Simulation summary

- glassy InGaZnO4, Zn atom (bonded to 4 O; 3.88 Å from the defect) at interstitial H (charge +1; as a hydroxyl; nearest metals Zn at 2.3 Å, Zn at 2.3 Å, Zn at 2.6 Å, Zn at 2.6 Å and In at 2.8 Å): LAK on r²SCAN geometries (remark: such values missed their lab check; a learned potential made the glass) quadrupole coupling C_Q of ⁶⁷Zn 20.3 MHz